DFT results

Crystal	Symmetry	System	observed	Functional	Result
Na8La2O4(O2)3	R3m	-	-	r²SCAN	mass per unit volume 3.70 g/cm^3; energy above the convex hull of competing phases 45 meV per atom; energy of cohesion 4.07 eV per atom
Cu3BO3	R-3c	-	-	r²SCAN	net spin moment 0.00 μB per atom
BaMgI4	Pnma	-	-	r²SCAN+rVV10	net spin moment 0.00 μB per atom
CsCoFeF7	P4mm	-	-	r²SCAN+U	volume per atom 15.6 Å³ per atom
PbMn2ThO6	Pmc21	-	-	r²SCAN+rVV10	volume per atom 12.0 Å³ per atom
Cu3Mn3O8	R-3m	-	-	r²SCAN	formation energy from the elements -1.51 eV per atom
Lu10Mn12CuC18	Cm	-	-	r²SCAN	formation energy from the elements -0.32 eV per atom
CaYMoO4	P4122	-	-	r²SCAN+U	formation energy from the elements -3.03 eV per atom
Ag3Au3Sb2S6	P1	gap: HSE06, wavelength: 589, thickness: 500	-	r²SCAN+rVV10 with independent particles and HSE06's gap, at long wavelengths	independent-particle refractive index in the long-wavelength limit 3.04; Δn(ω→0) in the IPA 0.122
K2CoCl6	Fm-3m	-	-	GGA-PBE	maximum atomic magnetic moment μ_max 0.81 μB; saturation magnetisation μ_0M_s 0.05 T; magnitude of the spin polarization at the Fermi level 97 %; magnetic energy difference ΔE = E_other − E_FM (lowest-energy other order) 36 meV per magnetic atom
CsBiSe2	R-3m	-	-	r²SCAN+rVV10	volume per atom 33.5 Å³ per atom
tetragonal Cu3AsS4	-	-	density 4.4 g/cm³ (luzonite)	r²SCAN+rVV10	mass per unit volume 4.57 g/cm^3; energy above the convex hull of competing phases 23 meV per atom; energy of cohesion 3.76 eV per atom; density of states at the Fermi level 0.03 per eV per atom
Cs4Li2In2Pb7	C2	-	-	r²SCAN with spin-orbit coupling	r2SCAN VBM valley splitting 77 meV
ScCo3C	Pm-3m	compare: mixture	-	BEEF-vdW	formation energy calculated with the BEEF-vdW functional -0.236 eV per atom; formation energy uncertainty from the BEEF-vdW ensemble 0.097 eV per atom; spread of ΔE = E − E(competing-phase mixture) 58 meV per atom; ensemble probability of stability against decomposition into its competing phases 55 %
Ba4NI4Br	I222	-	-	HSE06, on r²SCAN+rVV10's cells	linear pressure coefficient of E_g from HSE06 -209 meV per GPa; HSE06 band gap volume deformation potential 3.74 eV
Rb3AuS2	R-3c	-	-	r²SCAN+rVV10	mass per unit volume 4.13 g/cm^3; energy above the convex hull of competing phases -55 meV per atom; energy of cohesion 3.17 eV per atom
NbVSe4	P-6m2	j: 0.3, double counting: fixed, kelvin: 600	-	PBEsol+DMFT at 600 K with J = 0.3 eV and a fixed double counting, paramagnetic	DMFT gap in the paramagnetic phase 0.0 eV; DMFT mass enhancement 1.3; Sommerfeld coefficient γ per formula unit from DMFT 22.0 mJ/(mol K²); maximum single-axis long-lived local moment of the paramagnetic phase from DMFT 0.4 μB; largest unscreened (instantaneous) local moment along one axis within DMFT 1.70 μB
ScMnH8	P-4	spin-unpolarized	-	r²SCAN	calculated VBM–CBM gap 0.00 eV
Rb3Mn2Br7	P63	-	-	r²SCAN	formation energy from the elements -1.64 eV per atom
Ti2MoAl	Fm-3m	-	-	anisotropic Eliashberg theory in r²SCAN	T_c (anisotropic Eliashberg, r2SCAN) 0.5 K
Cs2NaBi	P63/mmc	-	-	HSEsol	net spin moment 0.00 μB per atom
La3CrN5	I4/mcm	-	-	r²SCAN	formation energy from the elements -1.40 eV per atom
Hf2Ti3SiAs2	Cmcm	-	-	r²SCAN	volume per atom 16.6 Å³ per atom
MgThN2	I41/amd	spin-unpolarized	-	r²SCAN	mass per unit volume 7.56 g/cm^3; energy of cohesion 5.65 eV per atom